First-principles data

Crystal & System & Functional & Remark & ΔE$_{uptake}$ of the ligand [eV] \\
\hline
m-HfO$_{2}$($\bar{1}$11), clean surface & reaction Hf(tfac)* + Htfac(g) → Hf(tfac)2* + H* (on O) (tfac = trifluoroacetylacetonate) at a top Hf atom (originally bonded to 6 O), surface area of 1.31 nm² per cell & RPBE//r2SCAN+rVV10 & not checked against measurements; a state may be metastable & -0.35 \\
bare MgO(100) & reaction Mg(CH3COO)* + CH3COOH(g) → Mg(CH3COO)2* + H* (on O) at a top Mg atom (originally bonded to 5 O), 1.41 nm² cell & r2SCAN+rVV10 & not checked against measurements; a state may be metastable & -0.97 \\
(100) facet of HfF$_{4}$ & reaction HfBr* + F* + SiBr4(g) → HfBr2* + SiFBr3(g) at a top Hf atom (originally bonded to 6 F), surface area of 1.52 nm² per cell & r2SCAN+rVV10 & not checked against measurements; a state may be metastable & -0.15 \\
a-HfO$_{2}$ with 6.7 F/nm² & reaction Hf(NMe2)2* + F* + HNMe2(g) → Hf(NMe2)3* + HF(g) at a top Hf atom (originally bonded to 5 F and 1 O), surface area of 1.19 nm² per cell & ωB97M-V//r2SCAN+rVV10 & not checked against measurements; one patch of a glass that a learned potential made; the surface is metastable, as it has a lower form & 1.30 \\
α-AlF$_{3}$(01$\bar{1}$2) carrying one AlF$_{3}$ adspecies & reaction Al(acac)* + F* + Sn(acac)2(g) → Al(acac)2* + SnF(acac)(g) at the added Al atom (originally bonded to 5 F), surface area of 1.92 nm² per cell & rev-vdW-DF2//r2SCAN+rVV10 & not checked against measurements; a state may be metastable & -0.85 \\
F-terminated α-Al$_{2}$O$_{3}$(0001) (10.2 F/nm²) & reaction Al(NH3)* + NH3(g) → Al(NH3)2* at a top Al atom (originally bonded to 3 F and 3 O), after surface restructuring, in a cell of 1.37 nm² & RPBE//r2SCAN+rVV10 & not checked against measurements; a state may be metastable; the starting site has a lower form; the surface has many rebuilt forms, and lower ones may exist & -0.45 \\
bare anatase TiO$_{2}$(101) surface & reaction Ti* + Hhfac(g) → Ti(hfac)* + H* (on O) at a top Ti atom (originally bonded to 5 O), surface area of 1.55 nm² per cell & RPBE//r2SCAN+rVV10 & not checked against measurements & 0.14 \\
HfF$_{4}$(100) with an extra HfF$_{4}$ formula unit & reaction Hf* + pyridine(g) → Hf(py)* (py = pyridine) at the added Hf atom (originally bonded to 6 F), surface area of 1.52 nm² per cell & rev-vdW-DF2//r2SCAN+rVV10 & not checked against measurements & -1.52 \\
β-ZrF$_{4}$(100) surface & reaction Zr* + F* + HBr(g) → ZrBr* + HF(g) at a top Zr atom (originally bonded to 6 F), surface area of 1.54 nm² per cell & ωB97M-V//r2SCAN+rVV10 & not checked against measurements & 0.28 \\
(0001) facet of LaF$_{3}$ & reaction LaI* + F* + SiI4(g) → LaI2* + SiFI3(g) at a top La atom (originally bonded to 9 F), surface area of 1.33 nm² per cell & HSE06-D3(BJ)//r2SCAN+rVV10 & not checked against measurements & -0.80 \\
(001) facet of SnF$_{4}$ & reaction Sn(hfac)* + F* + Hhfac(g) → Sn(hfac)2* + HF(g) at a top Sn atom (originally bonded to 6 F), surface area of 1.65 nm² per cell & rev-vdW-DF2//r2SCAN+rVV10 & not checked against measurements & 0.05 \\
(010) facet of YF$_{3}$ & reaction Y* + F* + SiCl4(g) → YCl* + SiFCl3(g) at a top Y atom (originally bonded to 8 F), surface area of 1.66 nm² per cell & HSE06-D3(BJ)//r2SCAN+rVV10 & not checked against measurements & -0.43 \\